When C4 N4 Te1 (P2<sub>1</sub>2<sub>1</sub>2<sub>1</sub>) is calculated with r²SCAN+rVV10, the bulk modulus is 13 GPa.